Q: What does PBEsol+DMFT give for a zirconium atom occupying a strontium lattice site in perovskite SrFeO3 (12.5% Zr)?
A: The largest paramagnetic-state d-shell local moment at long times is 3.981 μB and the max. d-shell μ_inst is 4.111 μB.

Q: What does PBEsol+DMFT give for a nickel atom occupying a chromium lattice site in chromium nitride (CrN) (I4/mmm) (1 in 16)?
A: The largest paramagnetic-state d-shell local moment at long times is 2.731 μB and the max. d-shell μ_inst is 2.978 μB.